First-principles data

When substitutional gold (AuPt) in Pt [No. 139] (substituted fraction x = 1/32) is calculated with DFT-r2SCAN, the average DOS within approximately ±0.4 eV of the Fermi level is 1.040 states/eV per atom.
When V substituting for W in Sr2CoWO6 [P21/c] (1 in 4) is calculated with LC-ωPBE, the theoretical energy gap between occupied and unoccupied states is 5.994 eV, the total spin moment per cell is 13 Bohr magnetons and the max. atomic spin moment m_s is 3.209 Bohr magnetons.
We ran r2SCAN+D4 on BrClCsHgI [No. 11] and found that its theoretical band gap E_g is 2.47 eV.
When a neutral silver vacancy (VAg) (next to 3 Ag and 9 Au) in intermetallic PdAu₇Ag₄ [No. 2] (24-atom supercell, referenced to the pure elements) is calculated with DFT-HSE06 (remark: doubtful: it includes the strain energy of another functional's geometry), the E_form is 0.79 eV.
We ran DFT-HSE06 on a (001)-oriented surface of intermetallic CeRuSn [No. 12] (t_film = 4.8 Å) and found that its average DOS within approximately ±0.2 eV of the Fermi level is 0.522 states/eV per atom.
We ran vdW-DF-cx on the tantalum molybdenum silicide TaMoSi [No. 46] (remark: doubtful: it includes the strain energy of another functional's geometry) and found that its formation energy per atom is -0.44 eV/atom.
We ran DFT-HSE06 on a (100)-oriented surface of Cd₃Mg₂Se₂Te₃ [No. 44] (t_film = 6.7 Å) (remark: doubtful: the cells may differ in a second way, such as a distortion that only some of them made, so their differences needn't come from the stated change) and found that its theoretical band gap E_g is 2.28 eV.
We ran DFT-PBEsol on the (001) surface of PuSi [Pnma] (8.4 Å film) and found that its average nearest-neighbor distance ⟨d_NN⟩ is 2.659 Å, its slab thickness d between the centres of the outermost atoms is 6.938 Å and its minimum interatomic distance is 2.390 Å.
When a ruthenium-on-iridium substitution (RuIr) in calcium iridium copper nitride Ca₂IrCuN [No. 123] (substituted fraction x = 1/6) is calculated with DFT-PBEsol, the average DOS within approximately ±0.4 eV of the Fermi level is 0.380 states/eV per atom.
We ran r2SCAN+SOC on a cadmium-on-palladium substitution (CdPd) in L12 Pd₃Ti (substituted fraction x = 1/24) and found that its average DOS within approximately ±0.4 eV of the Fermi level is 1.091 states/eV per atom.
When intermetallic HfZr₅MnZn₅ [No. 44] is calculated with r2SCAN+rVV10, the average DOS within approximately ±0.4 eV of the Fermi level is 0.508 states/eV per atom.
We ran r2SCAN+rVV10 on a carbon-on-selenium substitution (CSe) in orthorhombic GeSe (substituted fraction x = 1/16) and found that its lattice constant a is 10.89 Å, its unit-cell edge length b is 3.739 Å, its cell length c is 4.632 Å, its average bond length at the dopant site (3 nearest neighbors) is 1.945 Å and its ΔV/V (per-atom volumes) is -0.907 %.